DFT results

The reaction In-O-H* + Ti(OMe)4 → In-O-Ti(OMe)3* + MeOH (next cycle's ligand exchange; following O-H* + InMe3 → O-InMe2* + CH4 and then O-InMe2* + H2O → O-InMe(OH)* + CH4 and then O-InMe(OH)* + H2O → O-In(OH)2* + CH4; the grafted In is bonded to one O and one OH of the surface) on hydroxylated α-cristobalite SiO<sub>2</sub>(101) (single silanols, 4.9 OH/nm²) (1.63 nm² supercell) was studied in rev-vdW-DF2//r²SCAN+rVV10 (remark: r2SCAN+rVV10 missed its lab check on barriers; the starting surface has a lower form), where its reaction barrier with respect to the adsorbed initial state equals 0.86 eV, its energy of the transition state with respect to the infinitely separated reactants equals -0.95 eV, its reverse activation energy relative to the adsorbed products equals 0.47 eV and its overall barrier height including desorption, max(E<sub>j</sub> − E<sub>i</sub>) over all states i and later states j equals 1.46 eV.